Simulation summary

| crystal | symmetry | system | functional | remark | electron effective mass [m_e] |
|---|---|---|---|---|---|
| InBN<sub>2</sub> | P-4m2 | - | LAK | - | 0.19 |
| NaSbBr<sub>4</sub> | - | freestanding sheet | AM05 | - | 0.52 |
| ordered Sn<sub>0.25</sub>Ge<sub>0.125</sub>Si<sub>0.625</sub> | Cmm2 | - | TPSS | doubtful: the gap is so narrow that the bands may be inverted | 0.33 |
| Ta<sub>3</sub>SbN<sub>4</sub>O<sub>4</sub> | Cm | - | DFT (r2SCAN) | doubtful | 0.95 |
| CaZn3O4 | P3m1 | - | DFT (PBEsol) | - | 0.22 |
| ordered AlSe<sub>0.75</sub>S<sub>0.25</sub> | P3m1 | - | optB86b-vdW | - | 0.69 |
| ZrCoP | F-43m | - | DFT (PBE) | doubtful | 2.48 |
| YScGa<sub>4</sub>N<sub>6</sub> | Cm | biaxial ε<sub>∥</sub> = -0.8%, (100) plane | DFT (LDA) | - | 0.59 |